First-principles data

| compound | case | functional | remark | result |
|---|---|---|---|---|
| clean (001) face of HfO2 in the monoclinic phase | surface O atom (bonded to 2 Hf, and to Si of the adsorbate; 0.2 Å below the adsorbate-free surface's top heavy atom; one of 2 alike) beside intact adsorbed SiCl4, coverage 0.95 × 10¹⁴ cm⁻² | r2SCAN on r2SCAN+rVV10 geometries | the surface is metastable, as it has a lower form; at best metastable, as a reacted form is lower | Bader charge on O in the ground state -1.45 e; Bader charge of O with the core hole (hole charge included) -0.88 e; initial-state O 1s CLS range over like atoms (max − min) 0.15 eV |
| m-ZrO2 | La-vacancy pair (La_Zr–V_O), charge state +1, at the O site coordinated by 3 Zr at 2.05–2.16 Å | r2SCAN meta-GGA | - | atoms-in-molecules (AIM) charge of one oxygen atom 2.3 Å from the defect's center -1.30 e; O QTAIM charge (single atom, 2.5 Å from the defect centre, lower-valued of 2 site types there) -1.35 e; Bader charge on a single O atom at 2.5 Å from the defect centre, the higher of 2 distinct values there -1.29 e; ⟨q_Bader⟩ over 2 O atoms at 2.6 Å from the defect centre -1.33 e; atoms-in-molecules (AIM) charge of one zirconium atom 2.8 Å from the defect's center 2.60 e; ⟨q_Bader⟩ over 2 O atoms at 3.0 Å from the defect centre -1.32 e |